Calculated properties

ClF3 adsorbed on the clean GaAs(110) surface, coverage 0.74 per nm², reacted: split into Cl (on As), F (on As) and 2 × F (on Ga), 3 Cl-F bonds opened / r2SCAN+rVV10 / shortest interfacial Cl-As bond, adsorbate Cl to substrate As 2.22 Å / shortest interfacial F-Ga bond, adsorbate F to substrate Ga 1.79 Å / shortest interfacial F-As bond, adsorbate F to substrate As 1.78 Å